First-principles data

* Fe4Co4PtNi (Amm2, no. 38), at 15 GPa: LDA average DOS within approximately ±0.2 eV of the Fermi level 1.553 states/eV per atom, electron spin polarization in an energy window around EF 20.36 %, maximum spin magnetic moment on a single atom 2.318 μB
* Cu2CdSiS2Se2 (C2, no. 5), +1.5% shear strain between [100] and [010]: PET-OMat-S (machine-learned potential) strain energy Es 0.544 meV per atom, shearing stress 0.560 GPa